Simulation summary

r2SCAN molecular dynamics gives the recoil ejection of Ga from the surface of rearranged form of bare β-Ga2O3(010) (kick along the outward normal to the Ga atom, which has 4 Ga-O bonds to the surface and lies 0.29 Å below the highest atom, 1.37 nm² cell at 0 K, one trajectory after a recoil of 14.6 eV) an outward z-displacement of Ga at time 78.19 fs of 3.56 Å, an outward z-displacement of Ga at time 91.75 fs of 4.01 Å and an outward z-displacement of Ga at time 109.16 fs of 4.55 Å.